Computed values

| Crystal | Space group | System | Functional | Result |
|---|---|---|---|---|
| rhombohedral Hg1 I6 In2 Th1 | R3 | - | r2SCAN+rVV10 | mean Bader charge (Hg) -0.02 e; mean Bader charge (In) 0.66 e; mean Bader charge (Th) 2.22 e; mean Bader charge (I) -0.59 e |
| tetragonal Cu1 Pt2 Y1 | P4/mmm | - | r2SCAN | states at the Fermi level per eV per atom of its element (Y 4d) 0.11; states at the Fermi level per eV per atom of its element (Pt 5d) 0.058; states at the Fermi level per eV per atom of its element (Cu 3d) 0.068 |
| Ta6V3Ni3C2 | Imm2 | - | r2SCAN | nearest neighbours (Ta–C) 2.14 Å; nearest neighbours (V–Ni) 2.38 Å; nearest neighbours (V–V) 2.52 Å |
| Zr2Pd4In3 | P-3m1 | - | r2SCAN | wavelength (dip in reflectance) 630 nm; reflectance (dip in reflectance) 44 % |
| cubic Ag1 S4 Ti2 | Fd-3m | - | r2SCAN | absorption of a small sphere in water (400 to 700 nm) 14 μm²/μm³; absorption of a small sphere in water (700 to 1350 nm) 5.6 μm²/μm³ |
| BaAgSb | P63/mmc | 121Sb Mössbauer spectrum | r2SCAN+rVV10 | isomer shift against InSb (Sb) 1.40 mm/s; quadrupole coupling (Sb) 6.47 mm/s; field gradient Vzz (Sb) -14.8 ×10²¹ V/m²; field gradient's asymmetry (Sb) 0.00 |
| triclinic C10H10Cl2HgN6O2 | P-1 | - | r2SCAN+SOC | valence spin splitting 0.00 meV; valence spin splitting coefficient α 0.00 eV Å; conduction spin splitting 0.00 meV; conduction spin splitting coefficient α 0.00 eV Å |
| orthorhombic Au1 Sr1 | Pnma | - | r2SCAN | mean Bader charge (Sr) 1.35 e; mean Bader charge (Au) -1.35 e |